compound & symmetry & case & functional & remark & result \\
\hline
glassy Hf2Si2O5N2 & - & one H2 molecule, at one cell's bottleneck, in a ring of 3 Hf, 2 Si, 1 N and 4 O atoms, centred 1.57 Å from the nearest atom of the undisturbed glass, closest contact H to O 1.69 Å & r²SCAN on r²SCAN+rVV10 geometries & not checked against measurements; a learned potential made the glass; bonds of the glass change & percolation barrier for permeation through the glass, measured from the free gas 1.79 eV; diffusion energy barrier ΔE_diff (top of the easiest pathway through the glass, with the lowest-energy site as zero) 1.97 eV \\
polar Pca2₁ ZrO2 with cation-site fractions of 6.25% Ca and 6.25% W & - & stress-free, one Zr28Ca2W2O64 SQS, homogeneous ferroelectric reversal, oxygen shifting across the cation planes via the Pbcm phase & HSE06 on r²SCAN+rVV10 geometries & not checked against measurements & activation barrier for ferroelectric switching 149.9 meV per formula unit \\
hexagonal MoC & P-6m2, hexagonal & Ag impurity, chemical potentials bounded by the elemental phases or spontaneous vacancy formation, competing compounds not considered & r²SCAN & this method missed its lab check; this route is in doubt & Mo-rich equilibrium activation enthalpy of diffusion via V_C, with its most stable site as the zero of energy 7.16 eV; activation energy for C-vacancy-mediated diffusion at equilibrium under C-rich conditions, referenced to the most stable site 8.45 eV \\
β-SiC & - & (V_{Si}–C_{Si}) defect complex, lowest formation energy configuration for each q & HSE06 & the spin is unsure; not checked against measurements & defect relaxation volume for q = 0 -6.7 Å³; min. slope of formation energy vs. (001) biaxial tensile strain across orientational variants of the defect, charge 0 52 meV/%; maximum dE_f/dε over defect orientations for biaxial tensile strain in the (001) plane, charge state 0 166 meV/%; strain derivative of the defect formation energy for uniaxial stress along [110] (tensile strain positive), charge state 0, minimum over defect orientations 5 meV/%; strain derivative of the defect formation energy for uniaxial stress along [110] (tensile strain positive), charge state 0, maximum over defect orientations 98 meV/% \\
first transition state in the aqueous cleavage of the Si-C bond of Si(OH)F2-CH3 (a cluster model of a low-k organosilicate) by F⁻ with NH4⁺ & - & 3 further explicit waters, etchant at 1 mol/L, its parts already together, associative path; at this point: Si-F forms & ωB97M-V/SMD//B3LYP-D4 & - & WBI(Si–C_leaving) 0.81; IAO-derived charge of the silicon center 1.91 e; IAO-derived partial atomic charge on the C being displaced -0.94 e; Wiberg bond order of the Si–F bond being formed 0.19 \\
amorphous InGaZnO4 slab, bare before 3.4 HBr per nm² were added & - & recoil ejection of Br from the surface, outermost Br atom with 1 Br-In bond to the surface, 4.614 eV recoil along the outward surface normal, 1.16 nm² cell, 0 K, single trajectory & r²SCAN molecular dynamics & the fragment may still share charge with the slab where its flight was stopped; a learned potential made the glass & normal component of the Br kinetic energy after 16.3 fs 4.10 eV; normal component of the Br kinetic energy after 32.8 fs 3.32 eV; normal component of the Br kinetic energy after 50.8 fs 2.61 eV; normal component of the Br kinetic energy after 73.3 fs 1.96 eV; normal component of the Br kinetic energy after 97.3 fs 1.50 eV; normal component of the Br kinetic energy after 124.3 fs 1.17 eV \\
Ir in place of one Pt atom 2.3 Å below the Pt(111) surface & - & - & RPBE on rescaled rev-vdW-DF2 geometries & the same calculation in rev-vdW-DF2 missed its lab check on pure metals & E_sub (Ir replacing Pt, solid Ir and Pt as references) 0.26 eV; E_seg (vs. equivalent site 4.6 Å deep, negative when this site is preferred) 0.04 eV \\
H interstitial adjacent to the In-terminated InP(001)/Al2O3 interface & - & 0.3 Å into the InP from interface 2, the lower cation-terminated (001) face of InP against Al2O3, bonded to 1 O at charge +1, bonded to 1 O at charge -1 & HSE06 & one site in one model; includes a wider rearrangement of the stack; the H stays a proton, with its electrons on the stack's own atoms; not converged with the cell's size; this method missed its lab check & U_eff = E(q+1) + E(q−1) − 2E(q) at q = 0 0.12 eV \\
reaction Ru(PhEt)(chd)* → Ru(cyclo[C(CH2CH2)CHCHCHCHCH])(chd)* + H* on Ru(10-15) precovered with 5.9 CO per nm² & - & 1.69 nm² cell, PhEt: ethylbenzene, chd: 1,3-cyclohexadiene & rev-vdW-DF2 & this method missed its lab check on clean surfaces' barriers; a bond is so stretched that an adsorbate may be little more than its pieces; an adsorbate's ring lies on the surface, and has nearly left its metal & Ea from the adsorbed reactant 0.82 eV \\
AlMe2(OPri) on bare Al(111) & - & adsorbed as the whole molecule, 0.91 per square nanometre & r²SCAN+rVV10 & this method missed its lab check; counts from the monomer, though the vapour can be largely dimers & ΔE_ads (negative means binding) -1.60 eV \\
substitutional Al on the S site in freestanding 1T-HfS2 monolayer & - & - & HSE06 & depends on the cell's size; not checked against measurements & neutral formation energy from fcc Al and α-S 5.13 eV \\
a-SiC:H (42 at.% H, Si40C44H60) & - & reaction Si-C + HBr → Si-Br + H-C of one molecule with one Si-C bond, site: one bond selected for low TS energy, length: 1.9 Å, attacked Si neighbours: 4 C, leaving C neighbours: 4 Si, angles to the bond at C: 84°, 104°, 136° & r²SCAN+rVV10 & barely checked against measurements; the glass is a bond-switching model; probably about 0.2 eV too low, to judge by coupled cluster on molecules; the highest of 2 saddles; the molecule is no longer intact at the start & activation energy relative to the molecule's lowest-energy state next to the bond 0.52 eV \\